Calculated properties

formula & space group & method & result \\
\hline
C$_{8}$H$_{8}$Cl$_{2}$N$_{4}$Pd & No. 2 & r2SCAN+rVV10 & mean Bader charge on palladium atoms 0.75 e; mean Bader charge on carbon atoms 0.26 e; mean Bader charge on nitrogen atoms -0.69 e; mean Bader charge on hydrogen atoms 0.13 e; mean Bader charge on chlorine atoms -0.56 e \\
MgZr$_{2}$Pd$_{9}$ & No. 123 & r2SCAN & mean Bader charge on magnesium atoms 1.60 e; mean Bader charge on zirconium atoms 1.81 e; mean Bader charge on palladium atoms -0.58 e \\
CoPdAs$_{4}$ & No. 10 & r2SCAN & mean Bader charge on cobalt atoms 0.14 e; mean Bader charge on palladium atoms -0.13 e; mean Bader charge on arsenic atoms 0.00 e \\
BeSO$_{4}$·4H$_{2}$O & No. 120 & r2SCAN+rVV10 & mean Bader charge on beryllium atoms 1.77 e; mean Bader charge on hydrogen atoms 0.67 e; mean Bader charge on sulfur atoms 4.08 e; mean Bader charge on oxygen atoms -1.40 e \\
NbS3 & P21/m & r2SCAN+rVV10 & mean Bader charge on niobium atoms 1.90 e; mean Bader charge on sulfur atoms -0.63 e \\
Sc$_{2}$RhPtIn$_{4}$ & No. 38 & r2SCAN & mean Bader charge on scandium atoms 1.58 e; mean Bader charge on rhodium atoms -1.44 e; mean Bader charge on platinum atoms -1.77 e; mean Bader charge on indium atoms 0.01 e \\
NiAu$_{2}$Zn$_{4}$ & No. 139 & r2SCAN & mean Bader charge on nickel atoms -0.38 e; mean Bader charge on gold atoms -0.60 e; mean Bader charge on zinc atoms 0.40 e \\
alpha-BaAl$_{2}$Ge$_{2}$ & - & r2SCAN & mean Bader charge on barium atoms 1.28 e; mean Bader charge on aluminum atoms 1.61 e; mean Bader charge on germanium atoms -2.25 e \\
Y$_{2}$ScTe$_{3}$ & No. 71 & r2SCAN+rVV10 & mean Bader charge on yttrium atoms 1.62 e; mean Bader charge on scandium atoms 1.50 e; mean Bader charge on tellurium atoms -1.58 e \\
La$_{3}$CoIn$_{3}$Si$_{2}$ & No. 189 & r2SCAN & mean Bader charge on lanthanum atoms 1.35 e; mean Bader charge on cobalt atoms -0.66 e; mean Bader charge on indium atoms -0.22 e; mean Bader charge on silicon atoms -1.37 e \\
ScSe$_{2}$ & No. 12 & r2SCAN & mean Bader charge on scandium atoms 1.80 e; mean Bader charge on selenium atoms -0.90 e \\
CsCdIrBr$_{6}$ & No. 149 & r2SCAN+rVV10 & mean Bader charge on cesium atoms 0.87 e; mean Bader charge on cadmium atoms 1.06 e; mean Bader charge on iridium atoms 0.73 e; mean Bader charge on bromine atoms -0.44 e \\
CaYCuGa & F-43m & r2SCAN & mean Bader charge on calcium atoms 1.31 e; mean Bader charge on yttrium atoms 1.51 e; mean Bader charge on copper atoms -1.19 e; mean Bader charge on gallium atoms -1.63 e \\
FeIr$_{5}$ & No. 65 & r2SCAN & mean Bader charge on iron atoms 0.88 e; mean Bader charge on iridium atoms -0.18 e \\
RhAsS & No. 31 & r2SCAN & mean Bader charge on rhodium atoms 0.20 e; mean Bader charge on arsenic atoms 0.35 e; mean Bader charge on sulfur atoms -0.54 e \\
MnNiRh3 & Pnma & r2SCAN & mean Bader charge on manganese atoms 0.88 e; mean Bader charge on nickel atoms 0.13 e; mean Bader charge on rhodium atoms -0.34 e \\
AgZnAl & No. 44 & r2SCAN & mean Bader charge on silver atoms -0.83 e; mean Bader charge on zinc atoms -0.14 e; mean Bader charge on aluminum atoms 0.97 e \\
Mg2WO5 & Cmcm & r2SCAN & mean Bader charge on magnesium atoms 1.77 e; mean Bader charge on tungsten atoms 3.18 e; mean Bader charge on oxygen atoms -1.34 e \\
FeCo2Rh9 & P4/mmm & r2SCAN & mean Bader charge on iron atoms 0.79 e; mean Bader charge on cobalt atoms 0.52 e; mean Bader charge on rhodium atoms -0.20 e \\
Al2(HPO3)3·4H2O & P21 & r2SCAN & mean Bader charge on aluminum atoms 2.63 e; mean Bader charge on hydrogen atoms 0.31 e; mean Bader charge on phosphorus atoms 3.71 e; mean Bader charge on oxygen atoms -1.52 e \\
CaLa3Cu4 & P4/mmm & r2SCAN & mean Bader charge on calcium atoms 1.30 e; mean Bader charge on lanthanum atoms 1.19 e; mean Bader charge on copper atoms -1.22 e \\
Ra$_{2}$Cu$_{2}$Cm$_{2}$Ti$_{2}$O$_{11}$ & No. 123 & r2SCAN+U & mean Bader charge on radium atoms 1.62 e; mean Bader charge on copper atoms 1.08 e; ⟨q$_{Bader}$⟩(Cm) 2.14 e; mean Bader charge on titanium atoms 2.37 e; mean Bader charge on oxygen atoms -1.31 e \\
Nb$_{3}$SeBr$_{4}$Cl$_{3}$ & No. 156 & r2SCAN+rVV10 & mean Bader charge on niobium atoms 1.56 e; mean Bader charge on selenium atoms -0.66 e; mean Bader charge on bromine atoms -0.56 e; mean Bader charge on chlorine atoms -0.58 e \\
CsAlSi & P4/nmm & r2SCAN+rVV10 & mean Bader charge on cesium atoms 0.63 e; mean Bader charge on aluminum atoms 1.67 e; mean Bader charge on silicon atoms -2.30 e \\